Computed values

We ran PET-MAD-S 1.6 (machine-learned potential) on Cu2GeTe3 [Imm2] and found that its lowest optical phonon frequency at Γ (imaginary shown as negative) is 52.30 cm⁻¹.